{"formula": "bare Cu(111) versus methylated amorphous SiO2 (a model of SiOCH), with 2.8 Si-CH3 and 1.4 OH per nm²", "case": "initial uptake of RuO4 after the inhibitor 1-hexyne (100 Pa; a full layer wherever it stays), precursor at 10 Pa", "xc": "transition-state theory on r²SCAN+rVV10 (no better than guessing on published processes)", "remark": "this method missed its lab check on sticking probabilities; first steps on ideal surfaces, not a film's selectivity; one patch of a glass that a learned potential made; the slab may have a lower form; this approach missed its lab check on selectivity; uptake on Cu(111) is rough; uptake on SiOCH may be too low", "log10 of the uptake rate on Cu(111) over that on SiOCH (250 °C)": 7.0, "log10 of the uptake rate on Cu(111) over that on SiOCH (350 °C)": 6.0}